Calculated properties

monoclinic hafnium(IV) oxide, N–Zr defect pair (NO–ZrHf), net charge -1, at the O lattice position having 4 Hf atoms 2.14 to 2.25 Å away by r2SCAN => Bader charge of one O atom 2.1 Å from the defect center -1.29 e, 2-atom average of the O net atomic charge (Bader) at 2.2 Å from the defect center -1.35 e, 2-atom average of the Hf net atomic charge (Bader) at 2.6 Å from the defect center 2.60 e, Bader charge of one Hf atom 2.7 Å from the defect center 2.60 e, net Bader charge of one oxygen atom located 3.0 Å from the center of the defect, for the lower-valued of 2 kinds of site there -1.36 e, O Bader charge averaged over 2 atoms of the type with the higher signed value among 2 types 3.0 Å from the defect center -1.30 e